Ge(100)-(2×1), with one OH and one H on each dimer, and every OH on the same side of the row, after replacing 1.6 OH per nm² by Cl, 1.28 nm² cell; HSE06//r2SCAN+rVV10 (remark: r2SCAN+rVV10 missed its lab check on level shifts); E_vac(modified) − E_vac(unmodified), each relative to the potential deep in the slab 0.59 eV